DFT results

B2GP-PLYP-D3(BJ)//ωB97X-D3(BJ) predicts that the gas-phase dissociative electron attachment e⁻ + Ir(CO)(NH3) → Ir(NH3)⁻ (as loosely held pieces) + CO (remark: not checked against measurements) has an Eth (thermochemical, 0 K) of 2.95 eV.
CCSD(T)//ωB97X-D3(BJ) gives OsF₂⁻ formation by electron attachment to gas-phase OsOF₂ with loss of a neutral oxygen atom (remark: not checked against measurements; some of this molecule's thresholds have a large triples correction) an Eth (thermochemical, 0 K) of 3.18 eV.
r2SCAN-D4//ωB97X-D3(BJ) predicts that the gas-phase dissociative electron attachment e⁻ + Ru(OH) → Ru + OH⁻ (remark: not checked against measurements; an atom's spin-orbit lowering may be too small) has an Eth (thermochemical, 0 K) of 1.74 eV.
B2GP-PLYP-D3(BJ)//ωB97X-D3(BJ) gives the gas-phase dissociative ionization e⁻ + GeCl2(NEt2) → GeCl(NEt2)⁺ + Cl + 2 e⁻ (remark: not checked against measurements) an Eth (thermochemical, 0 K) of 10.15 eV.
CCSD(T)//ωB97X-D3(BJ) predicts that the gas-phase dissociative electron attachment e⁻ + InH2(NEtMe) → InH(NEtMe) + H⁻ (remark: not checked against measurements) has an Eth (thermochemical, 0 K) of 2.33 eV.
CCSD(T)//ωB97X-D3(BJ) gives the gas-phase EI fragmentation pathway MoCl(CO)₃ + e⁻ → Mo(CO)₃ + Cl⁺ + 2e⁻ (remark: not checked against measurements) an Eth (thermochemical, 0 K) of 16.49 eV.
ωB97M-V//ωB97X-D3(BJ) gives the gas-phase reaction e + SiH(NSi₂H₆) → NSi₂H₆⁺ + SiH⁻ + e (ion-pair formation, rearranged cation) (remark: not checked against measurements) an Eth (thermochemical, 0 K) of 9.29 eV.
B2GP-PLYP-D3(BJ)//ωB97X-D3(BJ) predicts that the gas-phase dissociative ionization e⁻ + SiH2(NMe3) → SiH(NMe3)⁺ + H + 2 e⁻ (remark: not checked against measurements) has an Eth (thermochemical, 0 K) of 9.10 eV.